Calculated properties

Calculations on monoclinic Hf1 O8 Pb3 (P2/c) with HSE06 hybrid DFT yield a V/N of 13.2 Å3/atom.

With r2SCAN meta-GGA, we obtain for tetragonal Al2 Au2 In1 Sn1 (P4/nmm) a V/N of 21.0 Å3/atom.